DFT results

At the r2SCAN meta-GGA level, HgGa$_4$P$_4$S in No. 160 shows a density ρ of 4.989 g cm⁻³, a mean nearest-neighbour distance of 2.356 Å, a unit-cell edge length a of 3.884 Å, a cell parameter along the c axis of 48.57 Å and an average Hg-site bond length (4 nearest neighbors) of 2.556 Å.

At the HISS level, NaLiS$_2$ in No. 187 (remark: without LO-TO splitting) shows a highest Γ-point phonon frequency of 471 cm-1.